First-principles data

Crystal & Symmetry & System & Theory & Remark & Result \\
\hline
spinel CdAl2S4 & - & - & optB88-vdW & - & ΔEf -1.22 eV atom⁻¹ \\
monoclinic Fe3Ni3C2 & C2 & - & revPBE & - & DOS near EF (about ±0.2 eV) 0.759 states/eV per atom; spin polarisation of the electronic states near the Fermi level -29.75 %; maximum atom-resolved spin moment 2.000 Bohr magnetons \\
orthorhombic Re3Fe3Ni2 & Amm2 & - & PBEsol & - & net magnetization 0.44 Bohr magnetons per atom \\
trigonal Ga2Ge2Se2S3 & P3m1 & fixed Sc2Ge2Se2S3 cell & rev-vdW-DF2 & doubtful: the result may have an error that comes from the set-up or the analysis & average Ga-site bond length (first coordination sphere) 2.584 Å \\